Computed values

N-vacancy defect near the interface of an amorphous Al2O3 film on amorphous Si3N4 (5.2 Å into the amorphous Si3N4 from interface 2, at a site bonded to 3 Si) was studied in HSE06 (remark: one site in one model; a metastable level; this method missed its lab check), where its -1/-2 trap level above the valence band edge of amorphous Si3N4 equals 3.26 eV, its trap depth below the conduction band of amorphous Si3N4, -1/-2 transition equals 1.19 eV, its -1/-2 trap level above the valence band edge of amorphous Al2O3 equals 5.38 eV and its trap depth below the conduction band of amorphous Al2O3, -1/-2 transition equals 0.06 eV. interstitial carbon near the interface of SiO2 on Si3N4 (1.3 Å into the amorphous SiO2 from interface 2, bonded to 1 N + 1 O + 1 Si at charge +2, bonded to 1 O + 2 Si at charge -2) was studied in HISS (remark: one site in one model; the defect moves or rebonds away from this site; its depth differs with its charge; the same calculation in HSE06 missed its lab check), where its +2/0 trap level above the valence band edge of amorphous Si3N4 equals 0.32 eV. a Ga vacancy near the interface of Si3N4 on the polar faces of Al0.25Ga0.75N (0.7 Å into the Al0.25Ga0.75N from interface 1, the metal face, (0001), of Al0.25Ga0.75N against Si3N4, at a site bonded to 4 N) was studied in HSE06 (remark: one site in one model; this method missed its lab check), where its -2/-3 trap level above the valence band edge of amorphous Si3N4 equals 2.09 eV and its trap depth below the conduction band of amorphous Si3N4, -2/-3 transition equals 2.36 eV.